Simulation summary

PET-OMat-S (machine-learned potential) run on CaYRh2 in P4/mmm, neutral Rh vacancy, 32-atom cell, from the pure elements finished: formation energy E_f = 0.94 eV
DFT-r2SCAN run on Mn4Co5Pd in P4/mmm finished: volume per atom = 12.0 Å^3/atom
r2SCAN+rVV10 run on NbS in P-3m1, trigonal, point defect B_S, substituted fraction x = 1/18 (remark: doubtful) finished: substitutional energy = 1.37 eV
r2SCAN+rVV10 run on (11-20) Zr2Ni3CuGa2 surface in P3m1, trigonal, film 10.2 angstroms in thickness finished: D(E) averaged from about 0.2 eV below to about 0.2 eV above EF = 0.685 states/eV per atom
DFT-r2SCAN run on MgSc2SnN4 in Pmm2, orthorhombic, point defect v_Sc (q = 0) (site 2 of 2), 32-atom supercell, elemental reference states finished: formation energy E_f = 10.30 eV
DFT (LDA) run on Ca2Rh3Zn in R-3m, Ga substituting for Zn, 1 in 4 finished: D(E) averaged from about 0.4 eV below to about 0.4 eV above EF = 0.853 states/eV per atom
PBEsol+DMFT run on Sr3HfFe2O9 in P-3m1, trigonal finished: max. long-lived d moment (PM state) = 3.796 μB, instantaneous d-shell moment (maximum over sites) = 3.953 μB
revTPSS run on ZrPdAs in P31m, trigonal, point defect Al_As (next to 3 Pd and 6 Zr), substituted fraction x = 1/9 (remark: doubtful: the average over energy may be far from the value at the Fermi level itself, and can even change the other way) finished: D(E) averaged from about 0.4 eV below to about 0.4 eV above EF = 0.572 states/eV per atom
DFT-r2SCAN run on (100) β-PbO2 surface, film 5.0 angstroms in thickness finished: ionisation energy = 8.05 eV
N12 run on (110) L21 GdCu2In surface, film 4.6 angstroms in thickness finished: D(E) averaged from about 0.2 eV below to about 0.2 eV above EF = 2.616 states/eV per atom, spin polarization near the Fermi level = -77.51 %, largest single-site spin moment (m_max) = 6.527 μB
MACE-MPA-0 (machine-learned potential) run on PtNi2Cu3 in P3m1, trigonal finished: arithmetic mean of the Voigt and Reuss shear moduli = 66.30 GPa, isotropic Young's modulus in the Voigt–Reuss–Hill (VRH) scheme = 175.6 GPa, C11 = 293.5 GPa, C12 = 128.5 GPa, C13 = 96.65 GPa, C33 = 269.3 GPa
DFT-PBEsol run on Ti4InGa in C2/m finished: minimum optical phonon frequency ω_min at the Γ point (imaginary modes negative) = 98.90 cm^-1
DFT-PBEsol run on InAl2B2As5 in Cm, monoclinic finished: θD^el = 394.9 K
DFT-r2SCAN run on Mn2CuCoSe4 in P-42m, tetragonal (remark: doubtful: it includes the strain energy of another functional's geometry) finished: energy of mixing ΔE_mix (reference states: Cu3CoSe4 and Mn3CoSe4, both in space group P-43m) = -42.50 meV per atom
HSEsol+SOC run on BaSrCu2Si2, slab model of the (11-20) surface, ≈8 Å thick, Ba → Ca substitution at the outermost Ba sites finished: ionisation energy = 3.73 eV
DFT-r2SCAN run on Hf3Ge2 in P4/mbm, tetragonal finished: a-axis length = 7.116 Å, lattice parameter c = 3.701 Å [experimental value: a = 7.06, c = 3.72 Å (U3Si2 type)]
DFT-HSE06 run on (11-20) PbSnTe2 surface in R-3m, rhombohedral, film 6.7 angstroms in thickness (remark: doubtful: it includes the strain energy of another functional's geometry) finished: γ_surf = 0.44 J/m2
PET-MAD-S 1.6 (machine-learned potential) run on (001) TlZnCl3 surface in C2/m, monoclinic, film 9.7 angstroms in thickness finished: γ_surf = 0.08 J/m2
SCAN+rVV10 run on HfZr3Se6Te2 in P3m1 finished: D(E) averaged from about 0.4 eV below to about 0.4 eV above EF = 0.173 states/eV per atom
optB88-vdW run on (0001) Ni3In surface in P63/mmc, hexagonal, film 8.3 angstroms in thickness finished: D(E) averaged from about 0.2 eV below to about 0.2 eV above EF = 1.187 states/eV per atom, spin polarization near the Fermi level = -58.95 %, largest single-site spin moment (m_max) = 0.302 μB
DFT-HSE06 run on Ba2Au2SnAs in P-6m2 finished: calculated electronic band gap = 0.00 eV
HSE06+D3(BJ) run on Nb2W2S5Se3 in Pm, monoclinic, point defect Te_Se (site 1 of 3), substituted fraction x = 1/6 (remark: doubtful: the cell isn't fully relaxed) finished: D(E) averaged from about 0.4 eV below to about 0.4 eV above EF = 0.302 states/eV per atom
LAK run on Y6ScAlN8 in R-3m, rhombohedral, point defect N_i (q = 0), 48-atom supercell, elemental reference states (remark: doubtful: it includes the strain energy of another functional's geometry) finished: formation energy E_f = 1.40 eV
HISS run on SrAgBi in P63mc, hexagonal finished: calculated smallest direct gap = 0.461 eV
DFT-r2SCAN run on Rb2Co2NiS4 in Fmmm, orthorhombic, point defect v_Co (q = 0), calculated in a cell of 36 atoms finished: total spin moment per cell = 9 μB, largest single-site spin moment (m_max) = 1.404 μB
TASK run on (010) Al5NP3As surface in Imm2, orthorhombic, film 7.5 angstroms in thickness finished: ionisation energy = 5.37 eV
PBEsol+D3(BJ) run on (11-20) In3GaPAs3 surface in P3m1, trigonal, film 10.5 angstroms in thickness finished: ionisation energy = 5.03 eV
BLYP run on Cd4HgS2Se3 in R3m, rhombohedral finished: calculated smallest direct gap = 0.248 eV
DFT-r2SCAN run on Au3Ag4In5 in Cm, monoclinic finished: D(E) averaged from about 0.4 eV below to about 0.4 eV above EF = 0.271 states/eV per atom
HSE12s run on Mo3SnS5Se3 in P3m1, trigonal, point defect Se_Mo (q = 0) (next to 6 S), calculated in a cell of 36 atoms finished: calculated occupied-unoccupied gap = 0.000 eV, total spin moment per cell = 0.001 μB, largest single-site spin moment (m_max) = 0.021 μB
DFT-PBEsol run on LaYSc2O8 in Cm finished: strong-absorption onset (α = 10 μm⁻¹) = 3.909 eV, R(589 nm) = 15.70 %, n(589 nm) = 2.312, extinction coefficient at 589 nm = 0.000, n(193 nm) = 2.553, extinction coefficient at 193 nm = 1.195
optPBE-vdW run on Cd2Zn4S3Se3 in Pmm2, orthorhombic, point defect Te_Se (site 2 of 3), substituted fraction x = 1/6 finished: substitutional energy = 0.63 eV